compound & space group & case & theory & result \\
\hline
Mn2Ni5Ge & Pbam & (041) surface & DFT-r2SCAN & E$_{vac}$ − E$_{F}$ 4.70 eV \\
LaCuOS & P4/nmm & - & r2SCAN+U, at the ground state's structure & estimated E$_{C}$ − E_5d(Ce³⁺) -0.12 eV \\